At the HSE06 level, AgIrS2 [R-3m] shows a cell volume per atom of 17.6 Å^3/atom.
According to SCAN+rVV10, Al3GaC2O2 [Fmm2] (-1.6% uniaxial strain along [010]) has a cell volume per atom of 11.2 Å^3/atom.
According to LDA, In4BiSb3 [I4mm] (at 2 GPa) has a cell volume per atom of 26.6 Å^3/atom.
At the r²SCAN+D3(BJ) level, HfZrTiS6 [P3m1] (+1.5% uniaxial strain along [11-20]) shows a cell volume per atom of 21.6 Å^3/atom.